Simulation summary

[PBE0-D3(BJ)//ωB97X-D3(BJ)] electron-attachment-induced dissociation of gaseous LuI into I⁻ and a neutral lutetium atom (remark: not checked against measurements; an atom's spin-orbit lowering may be too small): 0 K thermochemical limit for the reaction = 0.98 eV
[PBE0-D3(BJ)//ωB97X-D3(BJ)] gas-phase ion-pair formation e⁻ + SnMe(OMe) → SnMe⁺ + OCH3⁻ + e⁻ (remark: not checked against measurements): 0 K thermochemical limit for the reaction = 8.59 eV
[PBE0-D3(BJ)//ωB97X-D3(BJ)] gas-phase ion-pair formation e⁻ + BMe(NMe2)2 → B(NMe2)2⁺ + CH3⁻ + e⁻ (remark: not checked against measurements): 0 K thermochemical limit for the reaction = 9.22 eV
[ωB97M-V//ωB97X-D3(BJ)] the gas-phase dissociative ionization e⁻ + SiMe2I2 → SiMeI2 + CH3⁺ + 2 e⁻ (remark: not checked against measurements): 0 K thermochemical limit for the reaction = 13.59 eV